Y2MgGa2 (P4/mbm); r2SCAN meta-GGA; shear modulus μ 45 GPa; E-modulus 111 GPa
fergusonite SmNbO4 (010) surface; band alignment (HSE06, as a correction to r²SCAN+rVV10) (remark: 4f levels left out); lower of the electron and hole barrier heights from silicon calculated with HSE06 1.34 eV; HSE06 hole injection barrier from silicon at the most stable surface 2.73 eV; electron barrier height Φ_e from Si at the most stable surface calculated with HSE06 1.34 eV
orthorhombic YCrO3, temperature: 300; Boltzmann equation in PET-OMat, on a structure that the potential relaxed and DFT didn't; average phonon linewidth-to-frequency ratio at 300 K from the Boltzmann transport equation with a machine-learned interatomic potential 1.57 %; wave-like tunneling fraction of κ_L at 300 K from the Boltzmann transport equation with a machine learning potential 5.49 %; four-phonon scattering fraction for heat-carrying phonons at 300 K (BTE, MLIP) 8.9 %; Λ at κ_cum/κ_L = 0.5 (MLP-based phonon BTE, 300 K) 41.2 nm
Pb31FeSe32 (Fmm2); r²SCAN+rVV10; volume per atom 28.8 A^3/atom